formula	system	method	remark	Arrhenius activation energy of the reaction from the adsorbed state (250 °C) [eV]	log10 of the rate constant of the reaction from the adsorbed state in s⁻¹ (250 °C)	log10 of the reverse rate constant in s⁻¹ (250 °C)	log10 of the forward rate per site in s⁻¹, ignoring the reverse reaction (250 °C)
methylated a-SiO2 (SiOCH model) with 2.8 Si-CH3 and 1.4 OH per nm²	reaction O-H* + Ru(tmm)(CO)3 → O-Ru(CO)3(tmm·H)* (Ru(tmm)(CO)3 = tricarbonyl(trimethylenemethane)ruthenium) at a full inhibitor layer of (3-aminopropyl)triethoxysilane (bound by APTES + H* → SiC7H18NO2* + C2H6O; 0.7 per nm²), 1.45 nm² cell, gas at 10 Pa	transition-state theory on ωB97M-V//r²SCAN+rVV10	not checked against measurements; one patch of a glass that a learned potential made; the slab may have a lower form; with estimated vibrations	1.76	-3.9	1.0	-11.4